Formula & Case & Functional & Remark & Result \\
\hline
reaction Rh(EtCp)(chd)(g) + 13 HCOOH(g) → Rh(s) + 26 CO(g) + 43/2 H2(g) & chd: 1,3-cyclohexadiene & CCSD(T) with measured sublimation enthalpies & - & enthalpy change of the reaction at 298 K 18.72 eV \\
a free-standing (001) film of 6 cation layers cut from antipolar orthorhombic (Pbca) ZrO2 & indexed on a 10.1 × 5.3 × 5.1 Å cell, bare, doped with 1 Al for Zr and 1 interstitial H per 53 Å² cell, dopants in the outermost cation layer & r2SCAN+rVV10 & not checked against measurements & energy to incorporate Al from α-Al₂O₃ and H2O while expelling monoclinic ZrO2 -0.824 eV per Al; doping-induced change in the vacuum level difference (dopant-side surface minus opposite surface) 0.00 eV \\
the gas-phase protolysis SiH(CH3)3 + CH3C(O)OH → SiH(CH3)2(OC(CH3)(O)) + CH4 & - & r2SCAN-D4//ωB97X-D3(BJ) & the same calculation in ωB97M-V missed its lab check on activation energies & enthalpy of the singlet transition state relative to the separated reactants at 298 K 136.1 kJ mol⁻¹ \\
the reaction Pt(CH3)2(CO)2(g) → Pt(s) + 1/3 C2H2(g) + 2 CO(g) + 4/3 CH4(g) & - & RPBE//rev-vdW-DF2 & this method missed its lab check, putting depositions too far uphill & electronic reaction energy ΔE_r 0.82 eV; Gibbs free energy of reaction at 200 °C and 1 bar partial pressure of each gas -0.93 eV; Gibbs free energy of reaction at 300 °C and 1 bar partial pressure of each gas -1.26 eV; Gibbs free energy of reaction at 400 °C and 1 bar partial pressure of each gas -1.58 eV \\